Relaxed structures from a DFT study of these cases:
- a Si vacancy with added 2 H near the interface of SiO2 on the polar faces of 4H-SiC
- a Si vacancy near the interface of SiO2 on the polar faces of 4H-SiC

They can include metastable forms and reference structures, such as a clean host or a free molecule. Learned potentials proposed many of the starting structures, and made any amorphous part.

A periodic cell (C91H10O63Si119), relaxed in r2SCAN:
283
Lattice="11.0972 0 0 -0.4268 11.089 0 -0.8096 0.6209 25.9901" pbc="T T T"
C 4.061 4.632 0.498
C 4.931 1.63 0.635
C 3.173 7.621 0.626
C 7.96 1.037 0.725
C 1.884 2.377 0.747
C 0.971 5.296 0.718
C 6.158 6.859 0.693
C 8.275 9.023 0.691
C 2.317 10.554 0.746
C 10.849 0.106 0.752
C 10.012 3.047 0.774
C 7.031 3.884 0.768
C 9.182 6.061 0.805
C 0.182 8.284 0.792
C 5.303 9.811 0.771
Si 3.624 2.893 1.222
Si 2.753 5.848 1.162
Si 6.594 2.169 1.337
Si 5.738 5.125 1.285
Si 7.853 7.317 1.343
Si 4.878 8.081 1.326
Si 1.894 8.813 1.333
Si 7.032 10.316 1.259
Si 4.032 11.038 1.349
Si 1.458 0.656 1.367
Si 0.604 3.574 1.372
Si 8.736 4.312 1.38
Si -0.227 6.58 1.425
Si 9.982 9.494 1.366
Si 9.632 1.36 1.483
C 2.746 5.836 3.116
C 1.464 0.661 3.248
C 6.59 2.144 3.224
C 3.615 2.891 3.151
C 5.725 5.104 3.185
C 7.872 7.313 3.225
C 4.875 8.066 3.209
C 1.9 8.799 3.222
C 9.996 9.514 3.248
C 7.03 10.305 3.18
C 4.031 11.029 3.229
C 9.598 1.381 3.319
C 0.615 3.602 3.251
C 8.732 4.349 3.253
C -0.226 6.565 3.278
Si 3.18 1.171 3.846
Si 5.305 3.379 3.831
Si 2.336 4.118 3.811
Si 7.434 5.587 3.845
Si 4.444 6.334 3.813
Si 1.492 7.065 3.841
Si 6.588 8.565 3.827
Si 6.166 0.421 3.85
Si 0.206 1.888 3.91
Si 8.294 2.625 3.88
Si 10.441 4.837 3.882
Si 9.578 7.798 3.879
Si 3.602 9.3 3.855
Si 0.613 10.02 3.87
Si 8.722 10.744 3.888
C 6.163 0.408 5.744
C 5.305 3.371 5.732
C 2.335 4.116 5.724
C 7.435 5.587 5.737
C 4.446 6.334 5.717
C 1.486 7.066 5.738
C 6.583 8.558 5.727
C 3.599 9.296 5.749
C 3.176 1.164 5.75
C 0.194 1.889 5.786
C 8.29 2.622 5.761
C 10.437 4.842 5.762
C 9.578 7.8 5.762
C 0.612 10.023 5.766
C 8.717 10.747 5.77
Si 5.721 5.101 6.349
Si 1.473 0.66 6.398
Si 9.572 1.387 6.38
Si 6.578 2.128 6.369
Si 3.605 2.883 6.378
Si 0.632 3.62 6.375
Si 8.721 4.352 6.364
Si 2.754 5.834 6.371
Si -0.223 6.571 6.365
Si 7.858 7.32 6.355
Si 4.876 8.059 6.361
Si 1.898 8.792 6.38
Si 10.002 9.524 6.395
Si 7.008 10.27 6.389
Si 4.029 11.018 6.382
C 8.722 4.348 8.243
C 5.715 5.1 8.232
C -0.222 6.575 8.243
C 7.853 7.325 8.231
C 1.468 0.662 8.29
C 9.569 1.383 8.254
C 6.572 2.119 8.252
C 3.602 2.876 8.279
C 0.634 3.62 8.257
C 2.747 5.831 8.268
C 4.875 8.056 8.254
C 1.893 8.792 8.27
C 9.999 9.527 8.282
C 7.006 10.272 8.281
C 4.024 11.013 8.279
Si 10.03 3.098 8.85
Si 6.982 3.85 8.829
Si 9.152 6.106 8.82
Si 7.866 0.912 8.912
Si 4.873 1.643 8.934
Si 1.899 2.392 8.924
Si 4.021 4.6 8.91
Si 1.042 5.339 8.91
Si 6.152 6.82 8.874
Si 3.172 7.556 8.9
Si 0.186 8.294 8.903
Si 8.284 9.038 8.907
Si 5.299 9.777 8.916
Si 2.322 10.515 8.914
Si -0.675 11.256 8.911
C 10.042 3.084 10.716
C 6.973 3.841 10.681
C 9.15 6.107 10.67
C 7.869 0.919 10.819
C 1.894 2.399 10.832
C 4.022 4.599 10.819
C 1.038 5.335 10.825
C 6.147 6.813 10.762
C 3.166 7.556 10.793
C 0.177 8.288 10.799
C 8.277 9.035 10.809
C 5.3 9.777 10.817
C 2.317 10.515 10.805
C -0.681 11.26 10.808
C 4.869 1.643 10.864
Si 8.717 4.348 11.099
Si 1.461 0.663 11.417
Si 6.596 2.157 11.447
Si 5.755 5.082 11.378
Si -0.275 6.554 11.408
Si 7.844 7.29 11.388
Si 4.889 8.046 11.441
Si 1.887 8.789 11.422
Si 9.994 9.529 11.415
Si 7.005 10.281 11.447
Si 9.575 1.413 11.462
Si 3.589 2.891 11.5
Si 0.594 3.614 11.464
Si 2.753 5.84 11.458
Si 4.016 10.987 11.481
C 8.749 4.292 12.826
C 7.989 7.096 13.232
C 1.464 0.664 13.276
C 5.802 5.052 13.257
C -0.307 6.524 13.317
C 4.766 7.984 13.286
C 1.868 8.79 13.301
C 9.996 9.545 13.293
C 7.021 10.381 13.318
C 9.584 1.436 13.45
C 6.606 2.183 13.378
C 0.559 3.616 13.424
C 2.771 5.844 13.368
C 4.017 10.979 13.405
C 3.569 2.907 13.468
H 6.765 9.386 13.698
Si 7.61 5.378 13.81
Si 8.345 2.845 13.893
Si 10.185 4.778 13.865
Si 4.583 6.298 13.916
Si 1.419 7.069 13.913
Si 9.556 7.817 13.892
Si 0.606 10.035 13.903
Si 6.156 0.454 13.977
Si 3.153 1.132 13.97
Si 0.219 1.865 14.007
Si 5.331 3.4 13.957
Si 3.58 9.212 14.03
Si 8.711 10.769 13.965
Si 2.24 4.185 14.055
C 8.698 4.372 15.152
H 1.254 7.142 15.361
O 9.515 7.923 15.52
O 6.053 0.486 15.595
O 2.954 1.012 15.604
O 5.509 3.62 15.589
O 4.868 6.186 15.552
O 0.659 10.203 15.552
O 8.7 10.491 15.595
O 0.429 1.653 15.669
O 2.002 4.486 15.675
O 3.353 8.951 15.65
O 7.008 8.587 16.067
Si 1.529 0.537 16.238
H 8.666 4.415 16.237
H 6.713 7.677 16.158
Si 8.568 9.016 16.268
Si 5.205 4.91 16.516
Si 6.225 0.829 17.148
H 10.409 1.778 17.094
Si 2.421 5.149 17.103
O 2.507 6.764 17.095
Si 3.131 8.267 17.118
O 7.455 1.866 17.316
O 3.901 4.576 17.407
O 6.3 5.292 17.642
O 4.887 1.548 17.734
O 4.606 8.23 17.777
O 9.032 9.024 17.804
O 1.228 11.499 17.84
O 6.092 10.521 17.917
O 10.02 1.559 17.953
O 2.131 9.111 18.075
O 1.523 4.613 18.337
Si 8.619 2.199 18.39
O 8.756 3.82 18.532
Si 5.644 9.133 18.623
O 9.003 6.526 18.72
Si 8.501 8.051 18.982
O 6.885 8.166 18.997
Si 1.51 10.326 18.954
Si 4.568 2.259 19.158
Si 5.903 5.081 19.247
O 3.002 2.627 19.308
O 5.488 3.536 19.447
Si 8.729 5.123 19.497
Si 1.893 3.736 19.665
H 4.861 6.003 19.688
O 0.112 10.017 19.695
O 8.174 1.491 19.779
O 4.908 9.562 19.987
O 7.245 5.287 20.126
O 0.531 3.037 20.2
O 2.553 10.682 20.161
O 5.008 1.181 20.271
O 9.094 8.592 20.37
O 9.81 4.91 20.671
Si 4.105 10.78 20.659
O 2.443 4.691 20.884
Si -0.963 9.725 20.866
Si 8.686 1.199 21.279
Si -0.507 3.637 21.306
O 9.285 11.029 21.313
O 9.531 2.511 21.735
O 1.053 6.733 21.76
O -0.196 9.078 22.138
O 7.371 0.953 22.214
Si 1.659 5.284 22.18
O 4.544 10.691 22.216
O 0.424 4.248 22.507
Si 0.199 7.659 22.779
Si 5.642 11.542 23.067
O 9.965 6.814 23.203
O 2.543 5.545 23.509
O 5.234 1.587 23.829
O 8.836 4.462 24.089
O 1.141 7.902 24.077
O 4.087 3.702 24.211
O 9.767 2.032 24.31
O 5.091 5.984 24.31
O 3.939 8.176 24.266
O 6.677 8.249 24.27
O 2.387 10.107 24.325
O 8.714 10.372 24.324
O 6.17 10.661 24.302
O 0.002 11.24 24.324
O 2.629 1.573 24.353
Si 9.589 5.881 24.463
Si 3.682 5.181 24.605
Si 4.075 2.206 24.741
Si 5.326 7.51 24.816
Si 2.447 8.556 24.77
Si 7.319 9.67 24.828
Si 1.502 11.313 24.893
Si 9.634 11.625 24.878
Si 8.8 3.123 25.036
O 7.448 2.14 25.316
O -0.096 5.659 25.278
O 8.544 6.761 25.346
H 0.992 3.009 25.641
H 6.254 4.494 25.663
H -0.647 8.858 25.687
H 4.461 10.441 25.669

A periodic cell (C91H10O63Si119), relaxed in r2SCAN:
283
Lattice="11.0972 0 0 -0.4268 11.089 0 -0.8096 0.6209 25.9901" pbc="T T T"
C 4.058 4.621 0.51
C 3.164 7.607 0.617
C 7.965 1.023 0.736
C 4.93 1.624 0.65
C 0.972 5.286 0.728
C 6.156 6.845 0.696
C 8.276 9.01 0.698
C 10.853 0.093 0.76
C 1.889 2.364 0.762
C 10.019 3.032 0.784
C 7.035 3.871 0.775
C 9.183 6.049 0.815
C 0.183 8.271 0.803
C 5.305 9.799 0.782
C 2.319 10.543 0.76
Si 3.627 2.883 1.24
Si 2.753 5.837 1.173
Si 6.599 2.157 1.347
Si 5.739 5.111 1.293
Si 7.853 7.303 1.349
Si 4.875 8.067 1.327
Si 1.895 8.8 1.342
Si 7.036 10.303 1.272
Si 1.461 0.643 1.381
Si 0.609 3.561 1.383
Si 8.74 4.298 1.389
Si -0.225 6.567 1.436
Si 9.984 9.481 1.375
Si 4.036 11.027 1.362
Si 9.637 1.346 1.494
C 2.757 5.823 3.127
C 6.602 2.128 3.236
C 3.627 2.877 3.168
C 5.735 5.089 3.196
C 7.88 7.298 3.233
C 4.882 8.051 3.215
C 1.911 8.785 3.232
C 7.04 10.29 3.194
C 4.042 11.015 3.243
C 1.475 0.647 3.263
C 9.609 1.365 3.331
C 0.626 3.587 3.263
C 8.742 4.333 3.263
C -0.216 6.551 3.289
C 10.005 9.5 3.258
Si 5.319 3.363 3.847
Si 2.349 4.104 3.823
Si 4.457 6.319 3.825
Si 6.597 8.549 3.839
Si 6.179 0.406 3.866
Si 3.192 1.156 3.861
Si 0.216 1.873 3.924
Si 8.306 2.608 3.892
Si 10.452 4.822 3.891
Si 7.445 5.572 3.855
Si 1.504 7.051 3.851
Si 9.587 7.783 3.889
Si 3.614 9.286 3.867
Si 0.624 10.004 3.881
Si 8.732 10.729 3.902
C 2.357 4.099 5.734
C 7.454 5.572 5.748
C 4.468 6.319 5.732
C 1.506 7.049 5.746
C 6.601 8.541 5.742
C 6.183 0.391 5.762
C 3.197 1.146 5.766
C 0.209 1.871 5.801
C 8.308 2.604 5.775
C 5.329 3.352 5.751
C 10.455 4.824 5.77
C 9.595 7.783 5.772
C 3.619 9.28 5.763
C 0.63 10.005 5.777
C 8.734 10.729 5.785
Si 1.494 0.643 6.409
Si 9.587 1.367 6.399
Si 6.602 2.108 6.394
Si 3.628 2.866 6.392
Si 0.653 3.604 6.382
Si 8.739 4.334 6.374
Si 5.744 5.084 6.366
Si 2.776 5.818 6.382
Si -0.203 6.554 6.37
Si 7.877 7.303 6.37
Si 4.897 8.044 6.38
Si 1.918 8.775 6.391
Si 10.02 9.506 6.407
Si 7.027 10.252 6.408
Si 4.052 10.999 6.402
C 8.747 4.327 8.248
C 5.746 5.081 8.25
C -0.194 6.558 8.244
C 7.879 7.306 8.248
C 1.498 0.644 8.299
C 9.587 1.36 8.278
C 6.605 2.091 8.286
C 3.634 2.859 8.293
C 0.663 3.603 8.259
C 2.776 5.814 8.277
C 4.902 8.042 8.278
C 1.92 8.775 8.28
C 10.022 9.509 8.295
C 7.032 10.249 8.307
C 4.058 10.993 8.306
Si 9.184 6.082 8.824
Si 1.93 2.377 8.93
Si 10.059 3.08 8.851
Si 7.012 3.828 8.852
Si 4.052 4.583 8.924
Si 1.07 5.323 8.911
Si 6.179 6.802 8.896
Si 3.198 7.54 8.915
Si 0.212 8.276 8.906
Si 8.309 9.018 8.93
Si 2.352 10.497 8.927
Si -0.643 11.239 8.919
Si 7.889 0.872 8.963
Si 4.902 1.626 8.959
Si 5.336 9.758 8.954
C 10.08 3.068 10.704
C 7.009 3.813 10.706
C 9.193 6.076 10.665
C 1.934 2.388 10.835
C 4.059 4.586 10.832
C 1.072 5.322 10.82
C 6.179 6.8 10.789
C 3.194 7.541 10.808
C 0.208 8.272 10.796
C 8.318 9 10.839
C 2.356 10.501 10.816
C -0.64 11.249 10.808
C 7.899 0.857 10.917
C 4.905 1.626 10.891
C 5.343 9.753 10.877
Si 8.761 4.319 11.108
Si 1.502 0.655 11.419
Si 5.793 5.066 11.405
Si -0.237 6.537 11.407
Si 7.909 7.236 11.378
Si 1.91 8.777 11.423
Si 10.039 9.521 11.414
Si 9.627 1.41 11.459
Si 6.628 2.131 11.492
Si 3.625 2.882 11.515
Si 0.631 3.604 11.457
Si 2.782 5.822 11.459
Si 4.893 8.024 11.461
Si 4.051 10.975 11.511
Si 7.05 10.18 11.581
C 8.785 4.285 12.83
C 8.013 7.112 13.227
C 1.513 0.67 13.275
C 5.841 5.067 13.289
C -0.254 6.522 13.318
C 4.788 8.017 13.344
C 1.87 8.788 13.295
C 10.039 9.559 13.282
C 9.67 1.501 13.403
C 6.646 2.172 13.425
C 0.611 3.632 13.407
C 2.802 5.84 13.364
C 4.05 10.967 13.432
C 3.611 2.913 13.479
C 7.133 10.36 13.647
H 7.255 7.752 13.651
Si 7.682 5.367 13.798
Si 9.603 7.798 13.841
H 5.723 8.382 13.765
Si 8.403 2.855 13.899
Si 10.23 4.774 13.859
Si 4.563 6.287 13.93
Si 1.444 7.059 13.904
Si 0.642 10.04 13.9
Si 3.196 1.141 13.979
Si 0.291 1.899 13.991
Si 5.369 3.413 13.993
Si 3.53 9.206 14.034
Si 8.884 10.896 13.962
Si 6.165 0.463 14.073
Si 2.274 4.195 14.054
O 7.117 9.291 14.783
C 8.765 4.368 15.158
H 1.282 7.144 15.35
O 9.382 7.989 15.457
O 0.718 10.222 15.546
O 2.988 1.042 15.609
O 5.513 3.642 15.627
O 4.806 6.184 15.566
O 9.006 10.712 15.605
O 5.949 0.513 15.669
O 0.467 1.688 15.652
O 2 4.499 15.67
O 3.313 8.95 15.658
Si 8.415 9.225 15.898
Si 1.556 0.569 16.225
H 8.745 4.415 16.244
Si 5.176 4.934 16.545
H 10.369 1.776 17.101
Si 2.385 5.159 17.11
O 2.418 6.778 17.12
Si 3.054 8.276 17.122
Si 6.154 0.818 17.222
O 7.415 1.819 17.345
O 3.865 4.598 17.431
O 8.279 8.963 17.461
O 6.25 5.312 17.688
O 1.665 0.472 17.827
O 4.839 1.563 17.809
O 4.52 8.208 17.789
O 5.968 10.471 17.949
O 9.99 1.599 17.972
O 2.093 9.158 18.09
O 1.478 4.612 18.334
Si 8.576 2.22 18.396
O 8.683 3.844 18.514
O 8.865 6.566 18.636
Si 5.491 9.109 18.699
Si 8.244 8.061 18.81
Si 1.48 10.393 18.948
Si 4.518 2.288 19.221
O 6.666 8.097 19.153
O 2.95 2.641 19.343
Si 5.846 5.109 19.29
O 5.436 3.564 19.505
Si 8.662 5.166 19.458
O 0.056 10.107 19.631
Si 1.841 3.753 19.675
H 4.798 6.017 19.74
O 8.125 1.526 19.789
O 9.001 8.77 20.032
O 4.737 9.569 20.032
O 7.205 5.309 20.149
O 0.476 3.062 20.206
O 2.463 10.757 20.203
O 4.952 1.212 20.341
O 9.778 4.964 20.609
Si 10.04 9.768 20.744
Si 4.011 10.822 20.719
O 2.4 4.704 20.893
Si 8.642 1.236 21.287
Si -0.568 3.69 21.288
O 9.236 11.061 21.301
O 9.468 2.567 21.733
O 1.034 6.756 21.749
O -0.357 9.015 21.999
O 7.335 0.971 22.227
Si 1.621 5.306 22.187
O 4.493 10.713 22.262
O 0.359 4.296 22.497
Si 0.141 7.679 22.735
Si 5.619 11.552 23.091
O 9.942 6.803 23.204
O 2.502 5.558 23.525
O 5.235 1.6 23.87
O 1.092 7.991 24.019
O 8.841 4.449 24.105
O 4.041 3.698 24.209
O 9.779 2.016 24.311
O 5.071 5.971 24.313
O 3.916 8.152 24.261
O 6.662 8.241 24.275
O 2.416 10.118 24.346
O 8.707 10.361 24.33
O 6.163 10.653 24.307
O 0.004 11.205 24.335
O 2.614 1.571 24.369
Si 9.59 5.873 24.473
Si 3.655 5.181 24.609
Si 4.057 2.21 24.76
Si 5.31 7.498 24.817
Si 2.425 8.555 24.754
Si 7.311 9.661 24.834
Si 1.502 11.304 24.909
Si 9.637 11.607 24.884
Si 8.812 3.106 25.045
O 7.465 2.117 25.328
O -0.089 5.671 25.283
O 8.541 6.751 25.356
H 1.001 2.996 25.656
H 6.257 4.48 25.67
H -0.644 8.844 25.698
H 4.463 10.434 25.68

A periodic cell (C91H10O63Si119), relaxed in r2SCAN:
283
Lattice="11.0972 0 0 -0.4268 11.089 0 -0.8096 0.6209 25.9901" pbc="T T T"
C 4.058 4.621 0.51
C 3.164 7.607 0.618
C 7.965 1.023 0.736
C 4.93 1.624 0.651
C 0.972 5.286 0.729
C 6.156 6.846 0.696
C 8.275 9.01 0.699
C 10.853 0.093 0.76
C 1.889 2.365 0.762
C 10.018 3.032 0.785
C 7.035 3.871 0.775
C 9.182 6.049 0.816
C 0.183 8.271 0.804
C 5.305 9.8 0.783
C 2.319 10.543 0.761
Si 3.627 2.883 1.241
Si 2.753 5.837 1.174
Si 6.599 2.157 1.347
Si 5.739 5.112 1.293
Si 7.853 7.303 1.35
Si 4.875 8.067 1.328
Si 1.895 8.8 1.343
Si 7.035 10.303 1.272
Si 1.461 0.643 1.382
Si 0.609 3.561 1.384
Si 8.74 4.298 1.389
Si -0.225 6.568 1.436
Si 9.983 9.481 1.375
Si 4.036 11.027 1.362
Si 9.637 1.346 1.495
C 2.757 5.823 3.128
C 6.601 2.128 3.236
C 3.627 2.877 3.168
C 5.735 5.089 3.196
C 7.88 7.298 3.234
C 4.882 8.051 3.215
C 1.911 8.785 3.232
C 7.04 10.29 3.194
C 4.042 11.015 3.243
C 1.474 0.647 3.263
C 9.609 1.365 3.331
C 0.626 3.587 3.263
C 8.742 4.333 3.263
C -0.216 6.551 3.289
C 10.005 9.5 3.258
Si 5.319 3.363 3.847
Si 2.348 4.104 3.823
Si 4.456 6.32 3.826
Si 6.597 8.549 3.839
Si 6.179 0.406 3.866
Si 3.192 1.156 3.861
Si 0.216 1.873 3.924
Si 8.305 2.608 3.893
Si 10.452 4.822 3.892
Si 7.445 5.572 3.855
Si 1.504 7.051 3.852
Si 9.587 7.783 3.889
Si 3.613 9.286 3.867
Si 0.624 10.004 3.882
Si 8.732 10.729 3.902
C 2.357 4.099 5.735
C 7.454 5.572 5.748
C 4.468 6.319 5.732
C 1.506 7.049 5.747
C 6.601 8.541 5.742
C 6.183 0.391 5.763
C 3.197 1.146 5.767
C 0.209 1.871 5.801
C 8.308 2.604 5.775
C 5.328 3.352 5.751
C 10.454 4.824 5.77
C 9.595 7.783 5.772
C 3.619 9.28 5.764
C 0.63 10.005 5.777
C 8.733 10.729 5.785
Si 1.494 0.643 6.409
Si 9.586 1.367 6.399
Si 6.602 2.108 6.394
Si 3.627 2.866 6.393
Si 0.653 3.604 6.382
Si 8.739 4.334 6.374
Si 5.744 5.084 6.366
Si 2.776 5.818 6.382
Si -0.203 6.554 6.371
Si 7.877 7.303 6.37
Si 4.897 8.044 6.38
Si 1.918 8.775 6.392
Si 10.019 9.506 6.407
Si 7.027 10.252 6.409
Si 4.051 10.999 6.403
C 8.747 4.327 8.248
C 5.745 5.081 8.25
C -0.194 6.558 8.244
C 7.879 7.306 8.248
C 1.498 0.644 8.299
C 9.587 1.36 8.278
C 6.604 2.091 8.286
C 3.634 2.859 8.293
C 0.663 3.603 8.259
C 2.776 5.814 8.278
C 4.902 8.042 8.278
C 1.92 8.775 8.28
C 10.022 9.509 8.295
C 7.032 10.249 8.307
C 4.058 10.993 8.306
Si 9.184 6.082 8.824
Si 1.93 2.377 8.93
Si 10.059 3.08 8.851
Si 7.012 3.828 8.852
Si 4.052 4.583 8.924
Si 1.07 5.323 8.911
Si 6.178 6.802 8.896
Si 3.197 7.54 8.915
Si 0.212 8.276 8.906
Si 8.309 9.018 8.93
Si 2.352 10.498 8.927
Si -0.644 11.239 8.919
Si 7.889 0.872 8.963
Si 4.902 1.626 8.959
Si 5.335 9.758 8.954
C 10.08 3.068 10.704
C 7.009 3.813 10.706
C 9.193 6.076 10.665
C 1.934 2.388 10.835
C 4.059 4.586 10.832
C 1.071 5.322 10.82
C 6.179 6.8 10.789
C 3.194 7.541 10.807
C 0.208 8.272 10.796
C 8.318 9 10.839
C 2.356 10.501 10.816
C -0.64 11.249 10.808
C 7.899 0.857 10.917
C 4.905 1.626 10.891
C 5.343 9.753 10.877
Si 8.761 4.319 11.108
Si 1.502 0.655 11.418
Si 5.793 5.066 11.405
Si -0.237 6.537 11.407
Si 7.909 7.236 11.377
Si 1.91 8.777 11.423
Si 10.039 9.521 11.414
Si 9.627 1.41 11.459
Si 6.628 2.132 11.492
Si 3.625 2.882 11.514
Si 0.631 3.604 11.457
Si 2.782 5.822 11.459
Si 4.893 8.024 11.461
Si 4.051 10.975 11.511
Si 7.05 10.18 11.581
C 8.785 4.285 12.83
C 8.013 7.112 13.227
C 1.513 0.67 13.275
C 5.841 5.067 13.288
C -0.254 6.522 13.318
C 4.788 8.017 13.344
C 1.87 8.788 13.295
C 10.04 9.559 13.281
C 9.67 1.501 13.403
C 6.646 2.172 13.425
C 0.611 3.632 13.407
C 2.802 5.84 13.364
C 4.05 10.967 13.431
C 3.611 2.913 13.479
C 7.133 10.361 13.647
H 7.255 7.753 13.652
Si 7.682 5.367 13.798
Si 9.604 7.798 13.841
H 5.723 8.381 13.764
Si 8.403 2.855 13.899
Si 10.23 4.774 13.859
Si 4.563 6.287 13.93
Si 1.445 7.059 13.903
Si 0.642 10.04 13.9
Si 3.196 1.141 13.978
Si 0.291 1.899 13.991
Si 5.369 3.414 13.992
Si 3.53 9.206 14.034
Si 8.884 10.895 13.962
Si 6.165 0.463 14.072
Si 2.274 4.195 14.054
O 7.117 9.292 14.783
C 8.765 4.368 15.158
H 1.283 7.144 15.35
O 9.38 7.987 15.457
O 0.718 10.222 15.546
O 2.988 1.043 15.609
O 5.512 3.642 15.627
O 4.806 6.184 15.565
O 9.007 10.711 15.604
O 5.949 0.514 15.668
O 0.466 1.688 15.652
O 1.999 4.499 15.67
O 3.314 8.95 15.657
Si 8.415 9.225 15.897
Si 1.556 0.569 16.225
H 8.744 4.415 16.244
Si 5.176 4.935 16.544
H 10.369 1.775 17.101
Si 2.385 5.159 17.11
O 2.419 6.778 17.119
Si 3.054 8.276 17.122
Si 6.153 0.818 17.222
O 7.413 1.821 17.346
O 3.865 4.598 17.43
O 8.279 8.963 17.461
O 6.25 5.313 17.687
O 1.663 0.472 17.827
O 4.837 1.56 17.81
O 4.519 8.209 17.79
O 5.969 10.47 17.947
O 9.989 1.599 17.973
O 2.092 9.158 18.089
O 1.478 4.614 18.335
Si 8.576 2.22 18.397
O 8.683 3.845 18.514
O 8.865 6.565 18.635
Si 5.492 9.11 18.699
Si 8.245 8.06 18.809
Si 1.48 10.393 18.948
Si 4.518 2.288 19.221
O 6.667 8.097 19.152
O 2.951 2.643 19.343
Si 5.846 5.109 19.288
O 5.439 3.562 19.501
Si 8.662 5.166 19.458
O 0.057 10.108 19.632
Si 1.841 3.754 19.675
H 4.797 6.015 19.739
O 8.124 1.526 19.79
O 9.002 8.769 20.031
O 4.74 9.572 20.032
O 7.205 5.31 20.148
O 0.476 3.063 20.205
O 2.464 10.757 20.201
O 4.952 1.214 20.342
O 9.777 4.964 20.609
Si 10.04 9.768 20.744
Si 4.011 10.824 20.719
O 2.4 4.704 20.894
Si 8.642 1.236 21.287
Si -0.568 3.69 21.288
O 9.235 11.06 21.301
O 9.469 2.566 21.733
O 1.034 6.756 21.75
O -0.358 9.015 22
O 7.336 0.971 22.227
Si 1.621 5.306 22.188
O 4.493 10.714 22.262
O 0.359 4.296 22.497
Si 0.14 7.679 22.735
Si 5.619 11.552 23.092
O 9.942 6.803 23.205
O 2.502 5.557 23.526
O 5.235 1.601 23.871
O 1.092 7.991 24.019
O 8.841 4.449 24.106
O 4.041 3.698 24.21
O 9.779 2.016 24.312
O 5.071 5.971 24.313
O 3.916 8.152 24.262
O 6.661 8.241 24.276
O 2.415 10.118 24.347
O 8.707 10.361 24.331
O 6.162 10.653 24.308
O 0.003 11.205 24.335
O 2.614 1.571 24.37
Si 9.59 5.873 24.473
Si 3.654 5.181 24.61
Si 4.057 2.21 24.761
Si 5.31 7.498 24.817
Si 2.425 8.555 24.755
Si 7.31 9.661 24.835
Si 1.502 11.305 24.91
Si 9.637 11.607 24.885
Si 8.812 3.106 25.046
O 7.465 2.117 25.328
O -0.089 5.671 25.283
O 8.541 6.751 25.357
H 1.001 2.996 25.657
H 6.257 4.48 25.67
H -0.644 8.844 25.698
H 4.463 10.434 25.68
